DFT results

crystal & symmetry & method & electron band mass [m₀] & lab value \\
\hline
AsSe2 & C2 & r²SCAN, over all directions & 0.30 & - \\
LiBaTeI & P-3m1 & r²SCAN+rVV10 & 0.66 & - \\
PbAs2O6 & P21/m & HSE06 with spin-orbit coupling where it matters, over all directions & 0.67 & - \\
Sm6MoO12 & R-3 & r²SCAN+rVV10 & 8.45 & - \\
Al4Ge3Sb4SiO24 & Pmm2 & r²SCAN+rVV10 & 0.34 & - \\
CsZr2(AsO4)3 & R-3c & r²SCAN+rVV10 & 2.35 & - \\
Ag3InF6 & R-3 & r²SCAN+rVV10 & 0.52 & - \\
Sr2Mn2OF6 & Fd-3m & r²SCAN+rVV10 & 0.56 & - \\
BaSm2O4 & Pnma & DFT-r2SCAN & 0.70 & - \\
6H-boron nitride & - & r²SCAN+rVV10, without spin-orbit coupling, over all directions & 0.63 & - \\
NaAlS2 & I-42d & r²SCAN, without spin-orbit coupling, over all directions & 0.31 & - \\
Na2SrTeI2 & Pmmn & r²SCAN+rVV10 & 0.75 & - \\
ZnScAlO4 & P2/m & HSE06 with spin-orbit coupling where it matters, over all directions & 0.43 & - \\
Cs4AuI3 & P4/mmm & r²SCAN+rVV10 & 0.40 & - \\
CaO & P63/mmc & r²SCAN, without spin-orbit coupling, over all directions & 0.45 & CaO (phase not stated): electron mass = 0.68 m_e (700 to 800 K, polaron, Hall mobility) \\
SrSnF6 & R-3 & DFT-r2SCAN & 0.65 & - \\
Ga2TaSbO8 & Imm2 & HSE06 with spin-orbit coupling where it matters, over all directions & 0.43 & - \\
SrMgS2 & R-3m & r²SCAN+rVV10, without spin-orbit coupling, over all directions & 0.44 & - \\
Hf2TiSnO8 & P2 & r²SCAN+rVV10, without spin-orbit coupling, over all directions & 4.33 & - \\
yttrium arsenate (YAsO4) & Cmcm & HSE06 with spin-orbit coupling where it matters, over all directions & 0.49 & - \\
ZnBeS2 & P41212 & r²SCAN, without spin-orbit coupling, over all directions & 0.46 & - \\
NaLi5BeTe4 & C2/c & r²SCAN, over all directions & 0.52 & - \\
SrO2 & I4/mmm & DFT-r2SCAN & 0.61 & - \\
AgCuMgSiTe4 & Pc & r²SCAN+rVV10, without spin-orbit coupling, over all directions & 0.52 & - \\